| Compound | Space group | Functional | Remark | Heat of formation [eV/atom] |
|---|---|---|---|---|
| NbTaW4 | Cmmm | r2SCAN | - | -0.09 |
| WMoGe4 | C2/m | SevenNet-0 (machine-learned potential) | - | -0.12 |
| Ti-Mo-Cu compound Ti4MoCu3 | P4mm, tetragonal | SevenNet-0 (machine-learned potential) | - | -0.10 |
| Pb2ScTaO6 (lead scandium tantalate) | P4/mmm, tetragonal | HSE06 | - | -2.41 |
| zinc palladium phosphide (ZnPdP) | F-43m, cubic | r2SCAN | - | -0.25 |
| magnesium iridium phosphide (MgIrP) | P-6m2, hexagonal | LDA | - | -0.52 |
| Ge2BiSbSe5 | Cm, monoclinic | optB86b-vdW | doubtful: it includes the strain energy of another functional's geometry | -0.24 |
| ScInO3 | Pmn21 | rev-vdW-DF2 | doubtful: it includes the strain energy of another functional's geometry | -2.58 |
| ordered AlP0.6As0.4 | R3m, rhombohedral | HSE06 | - | -0.68 |
| ordered InAs0.625Sb0.375 | R3m, rhombohedral | PBEsol+D3(BJ) | doubtful: it includes the strain energy of another functional's geometry | -0.04 |
| Lu4N2Te2Se | C2/m | PBEsol | - | -1.62 |
| Sr3Lu4O9 | R3 | MACE-MPA-0 (machine-learned potential) | - | -3.46 |